Simulation summary

Calculations on a Pb-on-Zr substitution (site 2 of 2) in SrHfZr₂N₄ in R3m (substitution level 1/8) with r2SCAN+SOC (remark: doubtful: it includes the strain energy of another functional's geometry) yield a substitution energy of 7.0 eV.

Calculations on a Sb-on-Mo substitution in MoAl₅ in P6₃22 (substitution level 1/8) with PET-OMAD-S (machine-learned potential) yield a substitution energy of 3.5 eV.